Computed values

Compound & Space group & Method & Mean distance from the V site to its 8 nearest neighbours [Å] \\
\hline
Hf$_2$V & C2/m, no. 12 & DFT (PBEsol) & 2.792 \\
V3Nb7 & C2/m & r2SCAN meta-GGA & 2.778 \\
Nb$_{10}$V & C2/m, no. 12 & r2SCAN meta-GGA & 2.808 \\